Computed values

Calculations on magnesium antimonate [C2/m, monoclinic] with r²SCAN yield a density of 5.44 g/cc, an energy relative to competing phases of 210 meV per atom and a cohesive energy of 4.39 eV/atom. Experiment gives MgSb2O6 (bystromite, P42/mnm) a density of 5.7 g/cm³.
Calculations on Ta4Nb4Ru [I4/mmm] with r²SCAN yield a density of 12.70 g/cc, an energy relative to competing phases of -6 meV per atom, a cohesive energy of 7.26 eV/atom and an electronic density of states at the Fermi level N(E$_F$) of 1.00 per eV per atom.
With r²SCAN+rVV10, we obtain for iron monosulfide [P4/nmm, tetragonal] (nonmagnetic calculation) a density of 4.63 g/cc, a cohesive energy of 4.31 eV/atom and an electronic density of states at the Fermi level N(E$_F$) of 0.414 per eV per atom. In the lab, FeS (mackinawite, P4/nmm) shows a density of 4.3 g/cm³ (natural mineral, minor Ni, calculated from X-ray cell). In the lab, FeS (phase not stated) shows a cohesive energy of 792 kJ/mol (heats of formation).
With r²SCAN, we obtain for LaLi$_3$S$_3$ [R$\bar{3}$, rhombohedral] a density of 2.85 g/cc, an energy relative to competing phases of 41 meV per atom and a cohesive energy of 4.34 eV/atom.
With r²SCAN, we obtain for KBPO$_4$F [Cc, monoclinic] a density of 2.64 g/cc, an energy relative to competing phases of -38 meV per atom and a cohesive energy of 5.50 eV/atom.
Calculations on Mg$_9$CuO$_{10}$ [C2/m, monoclinic] with r²SCAN+U yield a density of 3.94 g/cc and an energy relative to competing phases of 21 meV per atom.
Calculations on CuTi$_5$Sb$_2$ [I4/mcm, tetragonal] with r²SCAN yield a density of 6.53 g/cc, an energy relative to competing phases of 17 meV per atom, a cohesive energy of 4.50 eV/atom and an electronic density of states at the Fermi level N(E$_F$) of 0.81 per eV per atom.
Calculations on AgCs$_5$O$_2$Te [P4/mmm, tetragonal] with r²SCAN yield a density of 4.38 g/cc, an energy relative to competing phases of 1 meV per atom and a cohesive energy of 2.71 eV/atom.
Calculations on eta-Ni$_3$Ti with r²SCAN yield a density of 8.17 g/cc, a cohesive energy of 5.13 eV/atom and an electronic density of states at the Fermi level N(E$_F$) of 0.17 per eV per atom.
Calculations on Mn3W(PO4)6 [R3] with r²SCAN+U yield a density of 3.66 g/cc and an energy relative to competing phases of 10 meV per atom.
Calculations on CaBe2Ge2-type Ni$_2$LaAs$_2$ with r²SCAN yield a density of 7.92 g/cc, an energy relative to competing phases of 10 meV per atom, a cohesive energy of 4.72 eV/atom and an electronic density of states at the Fermi level N(E$_F$) of 0.38 per eV per atom.
Calculations on Fe3Si2O8 [P21/c] with r²SCAN+U yield a density of 4.08 g/cc and an energy relative to competing phases of 44 meV per atom. As measured, it has a density of 4.11 g/cm³ (laihunite, calculated from X-ray cell).
Calculations on GaMn$_2$Ge [I4mm, tetragonal] with r²SCAN yield a density of 6.67 g/cc, an energy relative to competing phases of 88 meV per atom, a cohesive energy of 3.40 eV/atom and an electronic density of states at the Fermi level N(E$_F$) of 0.32 per eV per atom.
Calculations on CaAl2Sb2O7 [R32] with r²SCAN yield a density of 4.10 g/cc, an energy relative to competing phases of 54 meV per atom and a cohesive energy of 5.36 eV/atom.
With r²SCAN, we obtain for MgAs$_2$O$_6$ [P$\bar{3}$1m, trigonal] a density of 5.00 g/cc, an energy relative to competing phases of -49 meV per atom and a cohesive energy of 4.49 eV/atom.
With r²SCAN, we obtain for BeCd$_3$S$_4$ [I$\bar{4}$2m, tetragonal] a density of 4.47 g/cc, an energy relative to competing phases of 32 meV per atom and a cohesive energy of 3.23 eV/atom.